Compound  Method  Result
trigonal SiO2(01-11)/cubic Sc2O3(100) heterostructure  r²SCAN+rVV10 with HSE06 band edges  Ev(film) - Ev(substrate) -1.77 eV; Ec(film) - Ec(substrate) 0.41 eV
cubic PbS(100)/wurtzite-stannite Cu2HgSiSe4(010) heterostructure  r²SCAN+rVV10 with HSE06 band edges  Ev(film) - Ev(substrate) 1.15 eV
monoclinic Al2O3(100)/trigonal SrGeTeO6(11-20) heterostructure  r²SCAN+rVV10 with HSE06 band edges  Ev(film) - Ev(substrate) 0.99 eV; Ec(film) - Ec(substrate) 2.39 eV
tetragonal Ba2PbO4(110)/cubic AlP(110) heterostructure  r²SCAN+rVV10 with HSE06 band edges  Ev(film) - Ev(substrate) -1.52 eV; Ec(film) - Ec(substrate) -1.38 eV